When Cu₃Ni₃Sn₂ (#6) (uniaxial strain ε = -1% along [001]) is calculated with PBE, the N(E) within ~0.2 eV of E_F is 0.514 states/eV per atom, the ΔE vs. the undeformed cell is 0.599 meV/atom and the uniaxial tensile stress (negative in compression) is -1.391 GPa.
When L12 Al₃Lu is calculated with rSCAN (remark: doubtful), the N(E) within ~0.2 eV of E_F is 0.301 states/eV per atom.
When ZrMoN2 (P-6m2) is calculated with rSCAN, the N(E) within ~0.2 eV of E_F is 0.452 states/eV per atom and the average v_F is 2.741 10⁵ m/s.
When MnSnS3 (R3m) is calculated with vdW-DF-C09, the N(E) within ~0.2 eV of E_F is 0.444 states/eV per atom, the near-E_F spin polarization is -57.76 % and the largest atomic spin magnetic moment is 2.806 Bohr magnetons.
We ran PBE on Zr2Ga3Al3 (I-4m2) (+1.6% biaxial strain in the (001) plane, other dimensions held) and found that its N(E) within ~0.2 eV of E_F is 0.275 states/eV per atom.
We ran WC on Ag₂LiTl (#139) (in the LiPd₂Tl lattice) and found that its N(E) within ~0.2 eV of E_F is 0.268 states/eV per atom and its average v_F is 12.38 10⁵ m/s.
We ran PW91 on TiVGe2 (Cmmm) and found that its N(E) within ~0.2 eV of E_F is 0.688 states/eV per atom and its average v_F is 3.165 10⁵ m/s.
When TaWMo2P4 (Cm) (-2% biaxial strain in the (100) plane) is calculated with PBE, the N(E) within ~0.2 eV of E_F is 0.472 states/eV per atom, the ΔE vs. the undeformed cell is 18.72 meV/atom and the average in-plane stress (tensile positive) is -10.38 GPa.
We ran PBE on CdZr (#129) and found that its N(E) within ~0.2 eV of E_F is 0.730 states/eV per atom, its average v_F is 4.012 10⁵ m/s, its intraband plasma frequency ω_p (isotropic average) is 4.652 eV, its bare in-plane plasma frequency ω_p,ab is 4.801 eV, its intraband plasma energy for polarisation parallel to the c axis is 4.338 eV and its ρ × λ (directional average) is 12.83 10⁻¹⁶ Ω m².
When Pt2Pd3Ge2Si3 (P3m1) (at 5 GPa) is calculated with LDA, the N(E) within ~0.2 eV of E_F is 0.397 states/eV per atom.
We ran PBE on AlLa₂NiO₆ (#148) and found that its N(E) within ~0.2 eV of E_F is 0.294 states/eV per atom, its near-E_F spin polarization is 99.99 % and its largest atomic spin magnetic moment is 0.796 Bohr magnetons.
When GeSnV (#43) is calculated with PBEsol (remark: doubtful), the N(E) within ~0.2 eV of E_F is 0.593 states/eV per atom.